DFT results

At the r2SCAN level, NiBi2 (C2/m) shows an elastic stiffness C11 of 64.2 GPa, an elastic stiffness C12 of 23.1 GPa, an elastic stiffness C13 of 24.2 GPa, an elastic stiffness C22 of 101 GPa, an elastic stiffness C23 of 39.0 GPa and an elastic stiffness C33 of 72.5 GPa.
According to r2SCAN, Mg3SeS2 (Cc, no. 9) has an elastic stiffness C11 of 89.9 GPa, an elastic stiffness C12 of 42.6 GPa, an elastic stiffness C13 of 36.1 GPa, an elastic stiffness C22 of 89.7 GPa, an elastic stiffness C23 of 36.4 GPa and an elastic stiffness C33 of 95.9 GPa.
At the r2SCAN level, Y6ZnSn2 (P-62m) shows an elastic stiffness C11 of 112 GPa, an elastic stiffness C12 of 32.4 GPa, an elastic stiffness C13 of 42.8 GPa, an elastic stiffness C33 of 79.2 GPa and an elastic stiffness C44 of 45.7 GPa.
According to r2SCAN+U, MnCrAsO6 (P42nm, no. 102) has an elastic stiffness C11 of 314 GPa, an elastic stiffness C12 of 221 GPa, an elastic stiffness C13 of 153 GPa, an elastic stiffness C33 of 513 GPa, an elastic stiffness C44 of 151 GPa and an elastic stiffness C66 of 249 GPa.
According to r2SCAN, CaCu5-type YFe5 has an elastic stiffness C11 of 177 GPa, an elastic stiffness C12 of 72.6 GPa, an elastic stiffness C13 of 89.5 GPa, an elastic stiffness C33 of 229 GPa and an elastic stiffness C44 of 71.2 GPa.
At the r2SCAN level, BaW2O4(PO4)2 (P21/c, no. 14) shows an elastic stiffness C11 of 255 GPa, an elastic stiffness C12 of 27.3 GPa, an elastic stiffness C13 of 34.1 GPa, an elastic stiffness C22 of 89.3 GPa, an elastic stiffness C23 of 41.6 GPa and an elastic stiffness C33 of 105 GPa.
According to r2SCAN, ZnAuF5 (P-1) has an elastic stiffness C11 of 143 GPa, an elastic stiffness C12 of 22.1 GPa, an elastic stiffness C13 of 33.2 GPa, an elastic stiffness C22 of 38.2 GPa, an elastic stiffness C23 of 28.8 GPa and an elastic stiffness C33 of 69.1 GPa.
At the r2SCAN level, BaSrZn2F8 (I-4) shows an elastic stiffness C16 of 11.1 GPa.
According to r2SCAN+rVV10, MgBr2·9H2O (C2/c) has an elastic stiffness C44 of 9.4 GPa, an elastic stiffness C55 of 5.2 GPa, an elastic stiffness C66 of 8.6 GPa, an elastic stiffness C15 of 2.0 GPa, an elastic stiffness C25 of -1.9 GPa and an elastic stiffness C35 of 2.0 GPa.
At the r2SCAN level, YAl7N8 (Cm, no. 8) shows an elastic stiffness C11 of 300 GPa, an elastic stiffness C12 of 122 GPa, an elastic stiffness C13 of 125 GPa, an elastic stiffness C22 of 313 GPa, an elastic stiffness C23 of 126 GPa and an elastic stiffness C33 of 335 GPa.
According to r2SCAN, LaMn2Pt3 (P6/mmm, no. 191) has an elastic stiffness C11 of 226 GPa, an elastic stiffness C12 of 76.9 GPa, an elastic stiffness C13 of 101 GPa, an elastic stiffness C33 of 290 GPa and an elastic stiffness C44 of 61.0 GPa.
At the r2SCAN level, Fe9Ge (C2/m, no. 12) shows an elastic stiffness C11 of 269 GPa, an elastic stiffness C12 of 131 GPa, an elastic stiffness C13 of 119 GPa, an elastic stiffness C22 of 317 GPa, an elastic stiffness C23 of 72.6 GPa and an elastic stiffness C33 of 332 GPa.
According to r2SCAN+U, PbFe3(P2O7)2 (P21/c, no. 14) has an elastic stiffness C11 of 151 GPa, an elastic stiffness C12 of 60.5 GPa, an elastic stiffness C13 of 77.5 GPa, an elastic stiffness C22 of 134 GPa, an elastic stiffness C23 of 72.0 GPa and an elastic stiffness C33 of 185 GPa.
At the r2SCAN level, YZr2Nb (P4/mmm, no. 123) shows an elastic stiffness C11 of 127 GPa, an elastic stiffness C12 of 46.6 GPa, an elastic stiffness C13 of 64.5 GPa, an elastic stiffness C33 of 87.2 GPa, an elastic stiffness C44 of 29.0 GPa and an elastic stiffness C66 of 32.2 GPa.
According to r2SCAN, CaAl2SiO6 (C2, no. 5) has an elastic stiffness C46 of 17.2 GPa.
At the r2SCAN+U level, Ti2VO3(PO4) (P1, no. 1) shows an elastic stiffness C45 of -17.9 GPa, an elastic stiffness C46 of -7.6 GPa and an elastic stiffness C56 of -2.3 GPa.